DFT results

Compound	Space group	Case	Method	Result
Y5Ge3	P63/mcm	-	PBEsol, harmonic	lowest optical phonon at Γ (negative if imaginary) by PBEsol 23 cm⁻¹; highest phonon at Γ without the LO shift by PBEsol 214 cm⁻¹; lowest phonon among the waves that double the cell (negative if imaginary) by PBEsol 32 cm⁻¹; most imaginary phonon (negative, or 0 if there is none) by PBEsol 0 cm⁻¹; top of the phonon spectrum by PBEsol 216 cm⁻¹; mean phonon frequency by PBEsol 135 cm⁻¹
KBaAlF$_6$	F$\bar{4}$3m, no. 216	-	PBEsol, harmonic	lowest optical phonon at Γ (negative if imaginary) by PBEsol 35 cm⁻¹; highest phonon at Γ without the LO shift by PBEsol 600 cm⁻¹; lowest phonon among the waves that double the cell (negative if imaginary) by PBEsol 56 cm⁻¹; most imaginary phonon (negative, or 0 if there is none) by PBEsol 0 cm⁻¹; top of the phonon spectrum by PBEsol 659 cm⁻¹; mean phonon frequency by PBEsol 263 cm⁻¹
Mg$_3$In	Fm$\bar{3}$m, no. 225	-	PBEsol, harmonic	lowest optical phonon at Γ (negative if imaginary) by PBEsol 117 cm⁻¹; highest phonon at Γ without the LO shift by PBEsol 224 cm⁻¹; lowest phonon among the waves that double the cell (negative if imaginary) by PBEsol -50 cm⁻¹; frequency of the most imaginary phonon by PBEsol (negative, or 0 if there is none) -50 cm⁻¹; top of the phonon spectrum by PBEsol 246 cm⁻¹
ThBeSn	I4$_1$md, no. 109	element: Sn	PBEsol, harmonic	lowest optical phonon at Γ (negative if imaginary) by PBEsol 88 cm⁻¹; highest phonon at Γ without the LO shift by PBEsol 508 cm⁻¹; lowest phonon among the waves that double the cell (negative if imaginary) by PBEsol 54 cm⁻¹; most imaginary phonon (negative, or 0 if there is none) by PBEsol 0 cm⁻¹; top of the phonon spectrum by PBEsol 508 cm⁻¹; mean phonon frequency by PBEsol 209 cm⁻¹